Computed values

According to binary-encounter-Bethe (BEB) theory on Hartree-Fock orbitals with an ωB97M-V threshold, gaseous Ni(Me-amd)2 (name: bis(N,N'-dimethylacetamidinato)nickel) (remark: not checked against measurements; its ionization threshold is unsure) has a peak total electron-impact ionization cross section of 30.2 Å² and an electron energy at the peak of the ionization cross section of 83 eV.
According to binary-encounter-Bethe (BEB) theory on G0W0 levels//ωB97X-D3(BJ), gaseous PH2(SiMe3) (name: (trimethylsilyl)phosphine) (remark: this method missed its lab check) has a peak total electron-impact ionization cross section of 18.0 Å².
At the binary-encounter-Bethe (BEB) theory on Hartree-Fock orbitals with an ωB97M-V threshold level, gaseous AsMe2(SMe) (name: (methanethiolato)dimethylarsine) (remark: this method missed its lab check) shows a peak total electron-impact ionization cross section of 16.7 Å².
According to binary-encounter-Bethe (BEB) theory on Hartree-Fock orbitals with an ωB97M-V threshold, gaseous [GaBr3]2 (name: gallium tribromide dimer) (remark: this method missed its lab check) has a peak total electron-impact ionization cross section of 26.4 Å².
According to binary-encounter-Bethe (BEB) theory on Hartree-Fock orbitals with an ωB97M-V threshold, gaseous CoH (name: cobalt monohydride) (remark: not checked against measurements; Hartree-Fock's electronic state differs from DFT's, so it's rougher) has a peak total electron-impact ionization cross section of 4.49 Å².
According to binary-encounter-Bethe (BEB) theory on Hartree-Fock orbitals with an ωB97M-V threshold, gaseous SbMe3 (name: trimethylantimony) (remark: this method missed its lab check) has a peak total electron-impact ionization cross section of 13.8 Å².
At the binary-encounter-Bethe (BEB) theory on Hartree-Fock orbitals with an ωB97M-V threshold level, gaseous Si2Br6 (name: hexabromodisilane) (remark: this method missed its lab check) shows a peak total electron-impact ionization cross section of 27.4 Å².
According to binary-encounter-Bethe (BEB) theory on Hartree-Fock orbitals with an ωB97M-V threshold, gaseous Sb(iPr)Cl2 (name: dichloro(isopropyl)antimony) (remark: this method missed its lab check) has a peak total electron-impact ionization cross section of 18.2 Å².
According to binary-encounter-Bethe (BEB) theory on Hartree-Fock orbitals with an ωB97M-V threshold, gaseous InCl3(thf) (name: trichloro(tetrahydrofuran)indium) (remark: this method missed its lab check) has a peak total electron-impact ionization cross section of 23.3 Å².
According to binary-encounter-Bethe (BEB) theory on G0W0 levels//ωB97X-D3(BJ), gaseous Nb(NtBu)F3 (name: (tert-butylimido)trifluoroniobium) (remark: not checked against measurements) has a peak total electron-impact ionization cross section of 20.6 Å² and an electron energy at the peak of the ionization cross section of 87 eV.
According to binary-encounter-Bethe (BEB) theory on Hartree-Fock orbitals with an ωB97M-V threshold, gaseous SnMe3(NH2) (name: amidotrimethyltin) (remark: this method missed its lab check) has a peak total electron-impact ionization cross section of 15.4 Å².
At the binary-encounter-Bethe (BEB) theory on G0W0 levels//ωB97X-D3(BJ) level, gaseous GeH(NMe2)2 (name: bis(dimethylamido)hydridogermanium) (remark: this method missed its lab check) shows a peak total electron-impact ionization cross section of 21.8 Å².